Computed values

- Sc4Pt2Ga (R-3m, rhombohedral): DFT (r2SCAN) colour CIELAB (L*) 72, colour CIELAB (a*) 4, colour CIELAB (b*) 8, colour CIELAB (C*) 9
- Ta2NbIr3 (Imma, orthorhombic): DFT (r2SCAN) colour CIELAB (L*) 77, colour CIELAB (a*) 2, colour CIELAB (b*) -4, colour CIELAB (C*) 4
- Hf4SiC2Sb (P-6m2, hexagonal): DFT (r2SCAN) colour CIELAB (L*) 76, colour CIELAB (a*) 2, colour CIELAB (b*) 0.00, colour CIELAB (C*) 2
- PuIn (P4/mmm, tetragonal): DFT (r2SCAN) colour CIELAB (L*) 81, colour CIELAB (a*) 0.00, colour CIELAB (b*) 2, colour CIELAB (C*) 2
- BaAg3Zn (P63/mmc, hexagonal): DFT (r2SCAN) colour CIELAB (L*) 84, colour CIELAB (a*) 1, colour CIELAB (b*) -1, colour CIELAB (C*) 2
- Sr4PdGa3 (Pmm2): DFT (r2SCAN) colour CIELAB (L*) 74, colour CIELAB (a*) 3, colour CIELAB (b*) 2, colour CIELAB (C*) 4
- TiRuSb (Pnma): DFT (r2SCAN) colour CIELAB (L*) 78, colour CIELAB (a*) -1, colour CIELAB (b*) 1, colour CIELAB (C*) 2
- La2Ru3PtGe4 (P-4m2, tetragonal): DFT (r2SCAN) colour CIELAB (L*) 74, colour CIELAB (a*) -4, colour CIELAB (b*) 7, colour CIELAB (C*) 8
- HfTi2C3 (P-3m1, trigonal): DFT (r2SCAN) colour CIELAB (L*) 72, colour CIELAB (a*) 0.00, colour CIELAB (b*) 2, colour CIELAB (C*) 2
- LiMg2Ag (Fm-3m, cubic): DFT (r2SCAN) colour CIELAB (L*) 73, colour CIELAB (a*) 45, colour CIELAB (b*) -13, colour CIELAB (C*) 47
- BaCaMg (I4mm, tetragonal): DFT (r2SCAN) colour CIELAB (L*) 80, colour CIELAB (a*) 3, colour CIELAB (b*) 7, colour CIELAB (C*) 8
- Sr2Zn4AlGe3 (P-4m2): DFT (r2SCAN) colour CIELAB (L*) 75, colour CIELAB (a*) 3, colour CIELAB (b*) -6, colour CIELAB (C*) 7
- Mg3TiPt12 (P4/mmm, tetragonal): DFT (r2SCAN) colour CIELAB (L*) 85, colour CIELAB (a*) 0.00, colour CIELAB (b*) 2, colour CIELAB (C*) 2
- NbV5Ir2 (P-4m2, tetragonal): DFT (r2SCAN) colour CIELAB (L*) 85, colour CIELAB (a*) 0.00, colour CIELAB (b*) 3, colour CIELAB (C*) 3
- ordered RhSn0.75Ge0.25 (Pm, monoclinic): DFT (r2SCAN) colour CIELAB (L*) 78, colour CIELAB (a*) -1, colour CIELAB (b*) 6, colour CIELAB (C*) 7
- ScHfIn6 (P4/mmm): DFT (r2SCAN) colour CIELAB (L*) 84, colour CIELAB (a*) -1, colour CIELAB (b*) 5, colour CIELAB (C*) 5
- CrAu8 (I4/mmm, tetragonal): DFT (r2SCAN) colour CIELAB (L*) 82, colour CIELAB (a*) 4, colour CIELAB (b*) 12, colour CIELAB (C*) 13
- CaCu2AgAl2 (Cmmm, orthorhombic): DFT (r2SCAN) colour CIELAB (L*) 81, colour CIELAB (a*) -2, colour CIELAB (b*) 9, colour CIELAB (C*) 9
- Hf2PTe (P63/mmc, hexagonal): DFT (r2SCAN) colour CIELAB (L*) 69, colour CIELAB (a*) 6, colour CIELAB (b*) 6, colour CIELAB (C*) 8
- Sc4Ni2Rh (R-3m, rhombohedral): DFT (r2SCAN) colour CIELAB (L*) 72, colour CIELAB (a*) 1, colour CIELAB (b*) 4, colour CIELAB (C*) 4
- Y5P4O (I4, tetragonal): DFT (r2SCAN) colour CIELAB (L*) 63, colour CIELAB (a*) -1, colour CIELAB (b*) 1, colour CIELAB (C*) 2
- YRu2AlC (Cmcm, orthorhombic): DFT (r2SCAN) colour CIELAB (L*) 76, colour CIELAB (a*) 2, colour CIELAB (b*) 1, colour CIELAB (C*) 3
- Zr3Co2Pd (P4/mmm): DFT (r2SCAN) colour CIELAB (L*) 75, colour CIELAB (a*) -1, colour CIELAB (b*) 5, colour CIELAB (C*) 5
- Ba3Ru(CN)3 (P63/m, hexagonal): DFT (r2SCAN) colour CIELAB (L*) 58, colour CIELAB (a*) 0.00, colour CIELAB (b*) -5, colour CIELAB (C*) 5